DFT results

At the PBE level, Ti<sub>2</sub>Ge<sub>3</sub>B<sub>2</sub>O<sub>13</sub> (space group C2, monoclinic) shows a theoretical density of 1.47 g/cm3, an E<sub>hull</sub> (compound itself excluded from the hull) of 65 meV/atom and a cohesive energy (E<sub>coh</sub>) of 5.90 eV per atom. At the r²SCAN+rVV10 level, GdCr(NH<sub>2</sub>)<sub>6</sub> (space group R-3, rhombohedral) shows a theoretical density of 3.24 g/cm3, an E<sub>hull</sub> (compound itself excluded from the hull) of 37 meV/atom and a cohesive energy (E<sub>coh</sub>) of 3.78 eV per atom. According to r²SCAN+U+rVV10, BaCo2O3 (space group Imm2) has a theoretical density of 5.84 g/cm3. At the r²SCAN+rVV10 level, NaSnC<sub>3</sub> (space group P-3m1, trigonal) shows a theoretical density of 3.51 g/cm3, a cohesive energy (E<sub>coh</sub>) of 5.61 eV per atom and a N(E<sub>F</sub>) of 0.139 per eV per atom.